Task: estimate the r²SCAN result for C4 Sr3 Te1 in Immm.
Answer: density 3.85 g/cm³, energy above competing phases 48 meV/atom and cohesive energy 5.34 eV/atom

Task: estimate the r2SCAN+U+rVV10 result for I6 In1 Ni1 Tl1 in P312.
Answer: magnetic moment 0.0 μB per atom

Task: estimate the r²SCAN result for MnInAl2 in Cmcm (remark: the magnetic order is undecided).
Answer: largest atomic moment 3.40 μB, magnetisation 0.00 T, size of the spin polarisation at Fermi level 0.00 % and lead of parallel spins over the best other order -1 meV per magnetic atom

Q: What does HSE give for As1 K1 O6 Te1 in P312?
A: The theoretical least direct gap is 5.17 eV.

Q: What does r²SCAN give for C4 Ca1 Mn4 Tm3 in P-4m2 (remark: 4f moments left out)?
A: The magnetic moment is 0.0 μB per atom.

Task: estimate the r²SCAN result for Al1 Ga6 Mn6 Si5 in P4mm.
Answer: shear modulus 115 GPa and Young's modulus 277 GPa

Task: estimate the r²SCAN result for the (130) surface of Ti2P in Pnnm.
Answer: surface energy 2.3 J/m²

Q: What does r²SCAN give for Ba1 O3 Re1(310) in Pm-3m?
A: The surface energy is 1.4 J/m².

Task: estimate the r²SCAN result for Mg3 P4 Sr2 Zn1(001) in Pm.
Answer: surface energy 0.7 J/m²

Q: What does r2SCAN+U give for Fe2 O5 Ti1 in Cc?
A: The shear modulus is 85 GPa and the Young's modulus is 221 GPa.

Q: What does r2SCAN+rVV10 give for Cu2 S2 V1 in P6₃/mmc?
A: The largest atomic moment is 0.82 μB, the magnetisation is 0.00 T, the size of the spin polarisation at Fermi level is 0.00 % and the lead of parallel spins over the best other order is -25 meV per magnetic atom.

Task: estimate the r2SCAN+rVV10 result for Bi4 In3 Li1 Zn1 in R3m.
Answer: density 7.13 g/cm³, energy above competing phases 24 meV/atom, cohesive energy 2.48 eV/atom and states at Fermi level 0.03 per eV per atom

Task: estimate the r2SCAN+rVV10 result for Sn1 Te4 Zn2(110) in Pmn2₁.
Answer: ionization energy 5.4 eV

Q: What does r²SCAN give for C1 S2 V2(0001) in P-3m1?
A: The work function is 5.7 eV.

Task: estimate the r2SCAN+rVV10 result for Cr1 Ga1 Mo1 Te4 in P4/nmm.
Answer: formation energy -0.1 eV per atom

Task: estimate the r2SCAN+rVV10 result for Mo1 Se6 V2 in P6₃/mmc.
Answer: volume 21 Å³ per atom